## Sr3Al2Si3 (space group Cmcm)
r2SCAN meta-GGA results
density of states at the Fermi energy: 0.42 per eV per atom

## tetragonal Sr<sub>2</sub>YPd<sub>4</sub>Ge<sub>3</sub> (space group P-4m2)
r2SCAN meta-GGA results
ε<sub>1</sub> at 633 nm: -4.7
Im(ε) at 633 nm: 12

## orthorhombic strontium pentafluoroaluminate (SrAlF<sub>5</sub>) (space group P2<sub>1</sub>2<sub>1</sub>2<sub>1</sub>)
r2SCAN meta-GGA results
formation energy: -4.0 eV atom⁻¹

## tetragonal NaCdZn<sub>2</sub>F<sub>8</sub> (space group I-4)
HSE06 hybrid DFT results
theoretical E<sub>gap</sub>: 0.1 eV

## hexagonal TiV<sub>2</sub> (space group P6<sub>3</sub>/mmc)
r2SCAN meta-GGA results
titanium 3d density of states at the Fermi energy per eV per titanium atom: 1.34
vanadium 3d density of states at the Fermi energy per eV per vanadium atom: 1.17

## La4GeAsI2 (space group P2/m)
r2SCAN+rVV10 results
free-carrier plasma frequency: 2.79 eV
rms band velocity at the Fermi level: 4.53 ×10⁵ m/s
ρ<sub>0λ</sub> product: 31.0 ×10⁻¹⁶ Ω m²
minimum plasma frequency: 1.77 eV
largest intraband plasma frequency: 3.28 eV
resistivity–mean free path product along the best axis: 23.4 ×10⁻¹⁶ Ω m²

## WNi2Rh (space group Pnma)
r2SCAN meta-GGA results
450 nm reflectance: 64 %
550 nm reflectance: 62 %
633 nm reflectance: 60 %
650 nm reflectance: 60 %

## CuIrS2 (space group R-3m)
r2SCAN meta-GGA results
Cu 3d electron count per atom (filled states): 9.7
occupied Cu 3d band center relative to the valence band maximum: -1.96 eV
Ir 5d electron count per atom (filled states): 7.6
occupied Ir 5d band center relative to the valence band maximum: -2.64 eV
S 3p electron count per atom (filled states): 4.5
occupied S 3p band center relative to the valence band maximum: -4.36 eV

## Sr2MnGaS5 (space group P1)
r2SCAN meta-GGA results
occupied S 3p band center relative to the valence band maximum: -2.29 eV

## monoclinic HfZr<sub>5</sub>C<sub>5</sub> (space group C2/m)
r2SCAN meta-GGA results
hafnium 5d density of states at the Fermi energy per eV per hafnium atom: 0.15
zirconium 4d density of states at the Fermi energy per eV per zirconium atom: 0.49
carbon 2p density of states at the Fermi energy per eV per carbon atom: 0.16

## orthorhombic SrMgPd<sub>2</sub>In<sub>4</sub> (space group Amm2)
r2SCAN meta-GGA results
remark: metallic, and in good metals electrons carry most of the heat
bulk modulus divided by modulus of rigidity: 2.35
speed of sound (longitudinal): 3.82 km/s
transverse speed of sound: 1.99 km/s
mean sound velocity v<sub>m</sub>: 2.23 km/s
Debye temperature: 234 K
theoretical minimum κ<sub>L</sub>: 0.54 W/m·K

## triclinic CdP<sub>15</sub> (space group P-1)
r2SCAN+rVV10 results
mean net atomic charge of Cd from Bader analysis: 0.70 e
mean net atomic charge of P from Bader analysis: -0.05 e

## Mn3Ti(PO4)4 (space group Pm)
r2SCAN+U results
effective density of states for holes at room temperature: 1e+20 cm⁻³
energy separation to the next valence band of the same spin: 1.23 eV
energy offset to the valence-band maximum of the other spin channel: 1.33 eV

## trigonal YMgAlGe<sub>2</sub> (space group P3m1)
r2SCAN meta-GGA results
mean net atomic charge of Y from Bader analysis: 1.73 e
mean net atomic charge of Mg from Bader analysis: 1.57 e
mean net atomic charge of Al from Bader analysis: 1.54 e
mean net atomic charge of Ge from Bader analysis: -2.42 e

## monoclinic C<sub>10</sub>H<sub>10</sub>Cl<sub>2</sub>N<sub>2</sub>Pd (space group C2/c)
r2SCAN+rVV10 results
N 2p electron count per atom (filled states): 3.5
occupied N 2p band center relative to the valence band maximum: -5.41 eV
H 1s electron count per atom (filled states): 0.7
occupied H 1s band center relative to the valence band maximum: -6.13 eV
Pd 4d electron count per atom (filled states): 8.7
occupied Pd 4d band center relative to the valence band maximum: -1.52 eV

## orthorhombic CeEuCr<sub>2</sub>O<sub>6</sub> (space group Imm2)
HSE06 hybrid DFT results
theoretical E<sub>gap</sub>: 0.3 eV